Within HSE06, a neutral Sc-on-Y antisite (site 2 of 3) in Y5Sc3Sb8 (R-3m) (32-atom cell, from the pure elements) (remark: doubtful: it includes the strain energy of another functional's geometry) is found to have a ΔEf of 0.5 eV.
Co on the Ru site (CoRu) in ZrRuIrAl (F4̄3m) (1 of 8 replaced) was studied in TPSSh, where its calculated largest Eg near the Fermi energy equals 0.218 eV, its calculated energy gap between occupied and unoccupied states equals 0.000 eV, its net magnetic moment of the simulation cell (spin only) equals 1 Bohr magnetons and its largest atomic spin magnetic moment equals 1.411 Bohr magnetons.
A neutral Al vacancy (VAl) in Sc₃InAl₂N₆ (P3̄m1) (supercell size: 48 atoms, reference: pure elements) was studied in PET-OMat-S (machine-learned potential), where its ΔEf equals 7.3 eV.
Within MACE-MPA-0 (machine-learned potential), a (111)-oriented surface of Y₆Al₂O (Fm3̄m) (d_slab = 16.4 Å) is found to have a surface energy of 1.1 J/m^2.
Within HSE06, Cd on the Ag site (CdAg) in KAg₃ZrSe₄ (P4̄3m) (8.33% Cd substitution) (remark: doubtful: the cells may be in different spin or electronic states, so their differences needn't come from the stated change) is found to have a calculated largest Eg near the Fermi energy of 1.533 eV.
MgSc2Pd3 (P4/mmm) was studied in MACE-MPA-0 (machine-learned potential), where its GH equals 33.87 GPa, its modulus of elasticity (Hill average) equals 90.64 GPa, its C11 equals 122.0 GPa, its C12 equals 83.14 GPa, its C13 equals 77.44 GPa and its C33 equals 120.2 GPa.
Within PBEsol, Co₃AuN (Pm3̄m) is found to have a net magnetization of 0.8 μB per atom.
Within r²SCAN, a (110)-oriented surface of Pb₄Se₃Te (P4/mmm) (d_slab = 12.4 Å) is found to have a calculated band gap of 1.1 eV.
V substituting for Ta in Na3TaS4 (I-42m) (1 in 5) was studied in r²SCAN, where its substitution energy equals 1.0 eV.
A (101̄0)-oriented surface of KFeMo₂O₈ (P3̄m1) (d_slab = 9.8 Å) was studied in PBEsol+SOC, where its largest atomic spin magnetic moment equals 2.911 Bohr magnetons and its maximum magnitude of the site-projected orbital moment equals 0.033 Bohr magnetons.
A (100)-oriented surface of TiW₃N₄ (Imm2) (d_slab = 5.7 Å) was studied in PBEsol, where its electronic DOS in a window of about ±0.2 eV centered on the Fermi energy equals 0.634 states/eV per atom.
Within r²SCAN, Ni on the P site (NiP) (site 3 of 4) in beta-ZnP₂ (P2₁/c) (1 of 16 replaced) is found to have a substitution energy of 2.3 eV.